DFT results

- Li2CuVSe2S2 (Cmm2): r2SCAN lattice thermal conductivity along the a axis at 300 K from the Boltzmann transport equation with r2SCAN 2.15 W/(m·K), b-axis lattice thermal conductivity at 300 K from the Boltzmann transport equation with r2SCAN 1.98 W/(m·K), lattice thermal conductivity along the c axis at 300 K (BTE, r2SCAN) 10.19 W/(m·K), MFP below which phonons contribute 50% of κ_lat at 300 K (r²SCAN, BTE) 44.4 nm, isotope-pure κph at T = 300 K, averaged over directions (BTE, r2SCAN) 4.85 W/(m·K), four-phonon scattering rate of heat-carrying phonons normalized to their total rate at 300 K (Boltzmann equation, r2SCAN functional) 23.7 %